Computed values

AlSb, oxygen interstitial defect (O$_{\mathrm{i}}$), charge -2 by DFT-r2SCAN -> radial distance R of the 3 nearest Al atoms from O 1.85 Å, stretching force constant between oxygen and each of its 3 nearest aluminum atoms 7.9 eV/Å², radial distance R of the 3 nearest Sb atoms from O 3.09 Å, stretching force constant between oxygen and each of its 3 nearest antimony atoms 2.3 eV/Å², 4th shortest O–Al interatomic distance 3.28 Å, bond-stretching force constant k between O and its 4th closest Al atom -0.4 eV/Å²
zinc-blende AlAs [F-43m], O on As's site, charge -1, O relaxed off the site by DFT-r2SCAN -> d(O–Al) for the 2 closest Al neighboring O or its starting site 1.84 Å, longitudinal force constant between O and each of the 2 nearest Al atoms neighboring it or its starting site 8.1 eV/Å², d(O–Al) for the 3rd closest Al neighboring O or its starting site 1.98 Å, O–Al stretching force constant for the 3rd nearest Al among the neighbors of O and of its initial site 1.8 eV/Å², O–Al distance (4th nearest Al among the neighbors of O and of its original site) 3.15 Å, O–Al bond-stretching force constant (4th closest Al atom among the neighbours of O and of its original site) 0.5 eV/Å²